{"formula": "Fe₂CoPd", "sg": "P4/mmm", "xc": "BLYP", "net magnetization [μ_B/atom]": 1.9}
{"formula": "RhPt", "sg": "R-3m", "case": "(11-20) surface, 5.5 Å film", "xc": "DFT-PBEsol", "density of states N(E) averaged over approximately E_F ± 0.2 eV [states/eV per atom]": 2.005}